HSE06 predicts that MgZrIrCo in F-43m, No. 216 has an electronic density of states near the Fermi level (within about 0.4 eV) of 0.188 states/eV per atom.